First-principles data

At the HSE06 on r2SCAN+rVV10 geometries level, P21/c ZrO₂ with 12.5% of the cations replaced by La and 12.5% by Ta (zero stress, one Zr₂₄La₄Ta₄O₆₄ special quasirandom structure (SQS)) (remark: not checked against measurements; the polar phase is strongly distorted) shows a HOMO energy relative to the polar Pca2_1 phase, anion-aligned of 0.14 eV and a conduction band minimum relative to that of the polar Pca21 phase (aligned at the anions) of -0.29 eV.

At the HSE06 on r2SCAN+rVV10 geometries level, tetragonal (P42/nmc) HfO2 with Sc on 18.8% of the cation sites and compensating vacancies on 4.69% of the O sites (stress-free, one quasi-random Hf26Sc6O61 cell) (remark: not checked against measurements; the polar phase is strongly distorted; a more distorted form of the stress-free polar phase is lower; the tetragonal cell is distorted, and is tetragonal only on average; nearer to cubic than to tetragonal) shows a HOMO energy relative to the polar Pca2_1 phase, anion-aligned of -0.17 eV and a conduction band minimum relative to that of the polar Pca21 phase (aligned at the anions) of 0.29 eV.

According to HSE06 on r2SCAN+rVV10 geometries, Sn-doped antipolar o-HfO₂ (Pbca) with Sn on 6.25% of cation sites and 1.56% of O sites vacant without charge compensation (zero stress, one Hf₃₀Sn₂O₆₃ special quasirandom structure (SQS)) (remark: not checked against measurements) has a HOMO energy relative to the polar Pca2_1 phase, anion-aligned of 0.05 eV and a conduction band minimum relative to that of the polar Pca21 phase (aligned at the anions) of -0.05 eV.

According to HSE06 on r2SCAN+rVV10 geometries, P42/nmc Hf₀.₅Zr₀.₅O₂ containing 6.25 cation% La, 3.12 cation% Ge and compensating vacancies on 1.56% of O sites (zero stress, one Zr₁₅Hf₁₄La₂GeO₆₃ special quasirandom structure (SQS)) (remark: not checked against measurements) has a HOMO energy relative to the polar Pca2_1 phase, anion-aligned of -0.13 eV and a conduction band minimum relative to that of the polar Pca21 phase (aligned at the anions) of 0.78 eV.